Computed values

With HSE, we obtain for the neutral Cu_i defect in Cr2MgTe4 in Fd-3m, #227 (28-atom simulation cell, with respect to the elemental phases) (remark: doubtful: it includes the strain energy of another functional's geometry) a defect formation enthalpy ΔH_f of 0.6 eV.